Simulation summary

HSE06-D3(BJ)//r2SCAN+rVV10 with a ωB97M-V cluster correction run on Ge(110) with a full layer of F, one on each top Ge atom, etch step (*Ge)(*GeF)2GeF + F(g) → (*GeF)2GeF2 + *Ge• (F• breaking the Ge-Ge back bond), 1.36 nm² slab cell (remark: not checked against measurements) finished: product energy with respect to the separated reactants = -2.86 eV
RPBE//rev-vdW-DF2 run on reaction Al(CH3)(Cp)* → Al(CH3)* + (Cp)* on Al-terminated NiAl(100) (remark: this method puts whole depositions too far uphill; an adsorbate's ring lies on the surface, and has nearly left its metal) finished: Δ_rE for separately adsorbed species = -1.32 eV
rev-vdW-DF2 run on elementary step *Hf(NH₂)F₃ → *Hf(HF)(NH)F₂ on the Hf/N-terminated (100) surface of HfN (remark: this method puts whole depositions too far uphill) finished: Δ_rE for separately adsorbed species = 2.72 eV
RPBE//rev-vdW-DF2 run on reaction Al(CH3CH(CH2)CH3)2(iPr-amd)* → Al(CH3CH(CH2)CH3)(iPr-amd)* + CH3CH(CH2)CH3* on Al/Cu-terminated θ-CuAl2(101), iPr-amd: N,N'-diisopropylacetamidinate (remark: this method puts whole depositions too far uphill) finished: Δ_rE for separately adsorbed species = -0.98 eV
optB88-vdW//rev-vdW-DF2 run on dissociation of Mo(acac)2* into Mo(acac)* and acac* on the Mo(111) surface, acac: acetylacetonate (remark: this method puts whole depositions too far uphill) finished: Δ_rE for separately adsorbed species = -0.17 eV
r2SCAN on r2SCAN+rVV10 geometries run on amorphous CaMgSi₂O₆ network, reaction Si-O + HF → Si-F + H-O of one molecule with one Si-O bond, one site chosen for a low-lying TS, bond length 1.6 Å, attacked Si neighbors: 4 O, leaving O neighbors: 1 Si + 2 Ca, angles to the bond: 94°, 134° (remark: the same calculation in r2SCAN+rVV10 missed its lab check on reaction energies; a learned potential made the glass; other bonds change too; the search is unsure in glasses with a metal; the attacked bond doesn't fully break) finished: energy of the product minus that of the free molecule plus the empty glass = -0.37 eV
RPBE//rev-vdW-DF2 run on reaction AlCpI* → AlI* + (Cp)* on Al/Cu-terminated η2-CuAl(001) (axes b < c < a) (remark: this method puts whole depositions too far uphill; an adsorbate has partly split) finished: Δ_rE for separately adsorbed species = 0.00 eV
r2SCAN+rVV10//rev-vdW-DF2 run on reaction HI* → H* + I* on Ru(0001) precovered with 1.3 cod per nm², 1.59 nm² cell, cod: 1,5-cyclooctadiene (remark: not checked against measurements) finished: Δ_rE for separately adsorbed species = -2.60 eV
ωB97M-V//r2SCAN+rVV10 run on fluorinated wurtzite ZnO(10-10), with 11.9 F per nm², ligand transfer F* + PCl3 → Cl* + PFCl2, which hands Cl to a top Zn atom (originally bonded to 4 F and 1 O), 1.34 nm² cell (remark: not checked against measurements; the product has a lower form; the surface is metastable, as it has a lower form) finished: overall reaction energy, separated reactants to separated products = -0.08 eV, energy of the desorbed gaseous product relative to its adsorbed state = 0.58 eV
r2SCAN+rVV10 run on B-doped silica glass with B/Si = 4/15 (simulated as Si₃₀B₈O₇₂), reaction Si-O + NH3 → Si-NH2 + H-O of one molecule with one Si-O bond, at one 1.63 Å bond picked for a low transition state and for a low product, with the attacked Si bonded to 4 O, and the leaving O to 1 B and 1 Si at an angle of 137° to the bond (remark: this method missed its lab check on reaction energies; the glass is a bond-switching model) finished: energy of the product minus that of the free molecule plus the empty glass = -0.35 eV
r2SCAN+rVV10//rev-vdW-DF2 run on the reaction Ni(CH3CH(CH3)NCHCHNC(CH3)CH3)(iPr-dad)* → Ni(iPr-dad)* + CH3CH(CH3)NCHCHNC(CH3)CH3* on Ni/Si-terminated NiSi(010) (axes b < a < c), iPr-dad: 1,4-diisopropyl-1,4-diazabutadiene (remark: this method puts whole depositions too far uphill; the surface itself rearranges) finished: Δ_rE for separately adsorbed species = -2.13 eV
optB88-vdW//rev-vdW-DF2 run on surface reaction CH₃CCHC_ads → CH₂CCHC_ads + H_ads on RuAl(110), Al/Ru termination (remark: not checked against measurements) finished: Δ_rE for separately adsorbed species = -0.11 eV
optB88-vdW//rev-vdW-DF2 run on reaction Zr(MeCp)* + H* → Zr* + MeCpH* on Si-terminated ZrSi2(021) (axes c < a < b), MeCpH: 1-methylcyclopentadiene (remark: this method puts whole depositions too far uphill) finished: Δ_rE for separately adsorbed species = 2.03 eV
RPBE//rev-vdW-DF2 run on Langmuir–Hinshelwood step acac(a) + HCOOH(a) → Hacac(a) + HCOO(a) over Pt(111), Hacac: acetylacetone (enol), acac: acetylacetonate (remark: not checked against measurements) finished: Δ_rE for separately adsorbed species = -0.18 eV
r2SCAN+rVV10//rev-vdW-DF2 run on reaction Ti(CH2)(CH3)Cp2* → Ti(CH3)Cp2* + CH2* on Si-terminated C49-TiSi2(021) (axes a < c < b) (remark: this method puts whole depositions too far uphill) finished: Δ_rE for separately adsorbed species = 0.08 eV
rev-vdW-DF2//r2SCAN+rVV10 run on bare monoclinic HfO2(-111), reaction InMe2* → InMe* + Me* (further dissociation; following InMe3 → InMe2* + Me*; the grafted In is bonded to two O of the surface), 1.31 nm² cell (remark: not checked against measurements) finished: reaction energy ΔE = 1.12 eV